Computed values

DFT (PBEsol) predicts that CuAl2AsSe2 (I-4m2) has a formation enthalpy of -0.54 eV atom⁻¹.

DFT (PBEsol) predicts that rhombohedral scandium indium aluminum nitride Sc$_{2}$In$_{2}$AlN$_{5}$ (R3m) (R3m ordered phase, 12% dissimilar pairs) has a formation enthalpy of -0.97 eV atom⁻¹.

r2SCAN meta-GGA gives rhombohedral HgInPSe (R3m) a formation enthalpy of -0.32 eV atom⁻¹.

HSE06 hybrid DFT predicts that hexagonal intermetallic CaCuBi (P6$_{3}$/mmc) (remark: doubtful: it includes the strain energy of another functional's geometry) has a formation enthalpy of -0.61 eV atom⁻¹.

r2SCAN meta-GGA gives triclinic Mg$_{3}$Zr$_{2}$TaZn$_{3}$Sn$_{3}$ (P$\bar{1}$) (P$\bar{1}$ ordered phase, 44% dissimilar pairs) a formation enthalpy of -0.18 eV atom⁻¹.

DFT (PBEsol) gives trigonal cesium sodium vanadium iodide Cs$_{2}$NaVI$_{6}$ (P$\bar{3}$m1) a formation enthalpy of -1.24 eV atom⁻¹.

DFT (PBEsol) gives tetragonal Zn$_{4}$S$_{2}$SeTe (I$\bar{4}$2m) a formation enthalpy of -0.64 eV atom⁻¹.

DFT-LDA gives Fe2CrCSn (P4/mmm) (remark: doubtful: it includes the strain energy of another functional's geometry) a formation enthalpy of 0.06 eV atom⁻¹.

HSE06 hybrid DFT predicts that Pb3P4 (P-43m) has a formation enthalpy of 0.39 eV atom⁻¹.

DFT-LDA predicts that CsY2Br7 (Cmmm) has a formation enthalpy of -2.21 eV atom⁻¹.

r2SCAN+D3(BJ)-ATM predicts that monoclinic La$_{2}$RhPdB$_{2}$N$_{2}$ (C2) has a formation enthalpy of -1.22 eV atom⁻¹.

SevenNet-l3i5 (machine-learned potential) gives orthorhombic Mg$_{2}$TiSiN$_{4}$ (Pmn2$_{1}$) a formation enthalpy of -1.23 eV atom⁻¹.